Computed values

According to r2SCAN, NiRhZn4 (space group C2/m) has a 400–700 nm absorption cross section per volume of a sphere in water in the small-particle limit of 20 μm²/μm³ and a 700–1350 nm absorption cross section per volume of a sphere in water in the small-particle limit of 5.2 μm²/μm³. At the r2SCAN level, Ti₂ZnN (space group P6₃/mmc) shows an unscreened plasma frequency of 3.61 eV, an rms band velocity at the Fermi level of 3.76 ×10⁵ m/s, a ρλ of 14.9 ×10⁻¹⁶ Ω m², a minimum plasma energy ħω_p of 2.64 eV, a maximum Drude plasma frequency of 4.01 eV and a figure of merit ρλ along the optimal transport axis of 12.2 ×10⁻¹⁶ Ω m². At the r2SCAN level, CuGe (space group P6₃/mmc) shows a computed band gap of 0.00 eV. At the r2SCAN+rVV10 shifted to the HSE06 gap level, Sn3TeS8 (space group R-3m) shows a real part of the refractive index at 589 nm with the electric field perpendicular to c of 3.48 and a nc(589 nm) of 3.12. According to HSE06, Os₂AsP₃ (space group Pm) has a computed band gap of 1.28 eV. According to r2SCAN, Ca2NiCu3Ga4 (space group P-4m2) has a spectral reflectance R(λ) at 450 nm of 66 %, a spectral reflectance R(λ) at 550 nm of 68 %, a spectral reflectance R(λ) at 633 nm of 70 % and a spectral reflectance R(λ) at 650 nm of 70 %. According to HSE06, CsCeSn2Cl8 (space group P-1) has a max abs(m) in Ce atomic spheres of 0.98 Bohr magnetons. According to r2SCAN, Sr₂VN₃ (space group C2/c) has an average volume of strontium atoms by Bader partitioning of 17.7 Å^3, an average volume of vanadium atoms by Bader partitioning of 7.9 Å^3 and an average volume of nitrogen atoms by Bader partitioning of 17.7 Å^3.